Compound; Case; Theory; Remark; Result
amorphous SiO2 bearing 4.1 fluorine atoms per square nanometer; "C atom (bonded to 2 H and 2 C; C-C 1.52 to 1.53 Å) of intact adsorbed BuPO3H2, coverage 0.69 per nm²"; r2SCAN+rVV10; "one small patch, and a learned potential made the glass; the surface is metastable, as it has a lower form"; "d_min(C–H) 1.09 Å; maximum bond distance r_max(C–H) 1.10 Å; height above the topmost non-hydrogen atom of the adsorbate-free surface -0.3 Å"
AlN(0001) with 0.75 F per top-layer Al atom; "C atom (bonded to 3 H and N; C-N 1.51 Å) of intact adsorbed SiMe3(NMe2), coverage 1.00 per nm²"; r2SCAN+rVV10; "the slab has an unscreened polarization field; a bond of the surface opens"; "d_min(C–H) 1.09 Å; maximum bond distance r_max(C–H) 1.10 Å; height above the topmost non-hydrogen atom of the adsorbate-free surface 0.7 Å"
hydroxylated α-Al2O3(0001) slab carrying 15.3 bridging OH groups per square nanometer of surface; "C atom (in C4H13AlNO; bonded to 3 H and C) of the adsorbed product of the step O-AlH2(NEtMe2)* + H2O → O-AlH(OH)(NEtMe2)* + H2 (earlier: AlH3(NEtMe2) binds at O-H and loses H as H2), coverage 0.73 per nm²"; r2SCAN+rVV10; the product may have lower forms; "d_min(C–H) 1.09 Å; maximum bond distance r_max(C–H) 1.10 Å; carbon–carbon bond length 1.52 Å; height above the topmost non-hydrogen atom of the adsorbate-free surface 3.0 Å"